Computed values

- CuGaTe2 (copper gallium ditelluride) [R-3m]: PET-OMAD-S (machine-learned potential) ΔEf -0.10 eV per atom [experimental value: CuGaTe2 (I-42d): formation enthalpy = -168.2 kJ/mol]
- potassium copper oxide (KCuO) [P63/mmc]: SevenNet-0 (machine-learned potential) ΔEf -0.64 eV per atom
- ordered In0.875Ga0.125Te0.5Se0.5 [Pm]: LDA (remark: doubtful: it includes the strain energy of another functional's geometry) ΔEf -0.38 eV per atom
- NiCu3Al3 intermetallic [Cm]: LDA (remark: doubtful: it includes the strain energy of another functional's geometry) ΔEf -0.33 eV per atom
- K2SbNbO6 [Pm]: SevenNet-l3i5 (machine-learned potential) ΔEf -1.99 eV per atom
- magnesium zinc oxide (MgZn2O3) [Imm2]: PBEsol ΔEf -1.93 eV per atom
- MoAl5 intermetallic [P6322]: PET-OMat-S (machine-learned potential) ΔEf -0.24 eV per atom
- TbFe10Ge2 [P4/nmm]: PBE ΔEf -0.14 eV per atom